First-principles data

According to ωB97M-V//ωB97X-D3(BJ), gaseous Cu(NH3) (name: amminecopper) has a Cu 4s contribution to the orbital occupied by the extra electron in the fragmented anion of 98 % and an RMS radius of the excess-electron orbital in the fragmented anion of 2.2 Å.